DFT results

LiRuO3 (P21/m, no. 11)
functional: HSE
calculated electronic band gap: 0.00 eV

WS2O (P6/mmm, no. 191)
functional: HSE
bulk modulus K: 111 GPa

CaTa2O6 (P-31m)
functional: r²SCAN
E_form: -3.27 eV/atom

In3Al4As7 (R3m, no. 160)
functional: GGA-PBEsol
lowest zone-center optical phonon frequency (negative if imaginary): 29.24 1/cm